crystal  symmetry  case  method  remark  result
HfO2  Pca21, orthorhombic  P_i diffusion, path: the lowest for long-range travel along one line, charge -1  r2SCAN  a rival form or path lies close; not checked against measurements  activation energy for migration under hydrostatic strain, volume change -1.5% 0.658 eV; activation energy for migration under hydrostatic strain, volume change +1.5% 0.751 eV; E_m under [100] uniaxial stress at -1% strain 0.663 eV; E_m under [100] uniaxial stress at +1% strain 0.750 eV
4H-SiC  -  Zn_i diffusion, path: the lowest for long-range travel within one plane, charge 0  r2SCAN  a rival form or path lies close; a doubtful electronic state; it may have changed its form; not checked against measurements  activation energy for migration under hydrostatic strain, volume change -1.5% 0.834 eV; activation energy for migration in the most favorable orientation, uniaxially stressed along [100] to +1% strain 0.860 eV